1. Ge3Se2Te in P3m1: optB88-vdW formation energy from the elements -0.2 eV per atom
2. Rb2LiInH6 in Fm-3m: MACE-MPA-0 (machine-learned potential) formation energy from the elements -0.2 eV per atom
3. C4H6O4 in P2_1/c: SevenNet-0 (machine-learned potential) (remark: doubtful: it includes the strain energy of another functional's geometry) formation energy from the elements -0.6 eV per atom
4. InHf3N in Pm-3m: DFT-PBEsol formation energy from the elements -0.9 eV per atom
5. AlGa4In3Sb8 in Pm: PET-OMAD-S (machine-learned potential) formation energy from the elements -0.1 eV per atom
6. C28F14S2 in P-1: DFT (LDA) (remark: doubtful: it includes the strain energy of another functional's geometry) formation energy from the elements -0.5 eV per atom
7. Ni3Nb2 in I4/mmm: DFT-r2SCAN formation energy from the elements -0.1 eV per atom
8. AlPbTe3 in P-31m: rev-vdW-DF2 formation energy from the elements -0.1 eV per atom
9. TaBiCa2O6 in C2/m: DFT-PBEsol formation energy from the elements -2.6 eV per atom
10. Hf3Ti2Se7Te3 in P3m1: rev-vdW-DF2 formation energy from the elements -1.1 eV per atom
11. Mg2Zn3S2O3 in P1: DFT-r2SCAN formation energy from the elements -1.7 eV per atom
12. Al4Ga2P3Sb3 in Pmm2: DFT (LDA) (remark: doubtful: it includes the strain energy of another functional's geometry) formation energy from the elements -0.3 eV per atom
13. Ba2MnSe4 in Fmmm: DFT (LDA) (remark: not the ground state; doubtful: it includes the strain energy of another functional's geometry) formation energy from the elements -1.3 eV per atom
14. Fe7Ni in Cmmm: vdW-DF-C09 (remark: doubtful: it includes the strain energy of another functional's geometry) formation energy from the elements 0.0 eV per atom
15. GaAlS2Te in P4_3: DFT-r2SCAN formation energy from the elements -0.9 eV per atom
16. SrCs2F4 in I4/mmm: mBEEF formation energy from the elements -3.4 eV per atom